First-principles data

When B₂Na₃O₆Sc (space group P1̄, no. 2) is calculated with DFT-r2SCAN, the total magnetic moment per atom is 0.00 μ_B/atom. We ran r2SCAN+rVV10 on wurtzite gallium arsenide (space group P6₃mc, no. 186) and found that its crystallographic density Dx is 5.34 g/cc, its energy relative to competing phases is 12 meV atom⁻¹ and its E_coh is 3.48 eV atom⁻¹. In the lab, GaAs (F-43m) shows a cohesive energy of 146 kcal/mol. In the lab, GaAs (phase not stated) shows a density of 5317 kg/m³ (4 K). When Be₂PdRh (space group P4/mmm, no. 123) is calculated with phonons alone in r2SCAN, at 300 K, the electronic mean free path ℓ at T = 300 K calculated with r²SCAN is 25.8 nm. We ran DFT-r2SCAN on Li2BaGeSe4 (space group I-42m) and found that its largest squared coupling factor of the longitudinal thickness mode is 0.3 %, its piezoelectric charge coefficient d33 along the direction of its maximum is 2.2 pC/N, its maximum longitudinal piezoelectric stress coefficient is 0.11 C m⁻², its largest transverse piezoelectric stress coefficient e31,f of a film clamped in plane is 0.26 C m⁻², its maximum piezoelectric voltage constant g33 is 27.0 mV m/N and its max. harvester FoM e31,f²/ε is 0.8 GPa.